DFT results

| crystal | system | method | remark | nitridation energy of the stoichiometric interface (relative to N2 at 0 K, uncorrected) [eV per N added] |
|---|---|---|---|---|
| short-circuited Ru(0001)/ZrO2(111)/Ru(0001) capacitor with a polar Pca2_1 film | 6 cation planes thick, hcp Ru strained to fit the film, abrupt single-domain model, polarization counted from cubic fluorite, with 1/2 N added for each outermost cation at its top interface, polarized away from the top interface | RPBE on r2SCAN+rVV10 geometries | not checked against measurements; includes any change in the interface's reconstruction | 0.09 |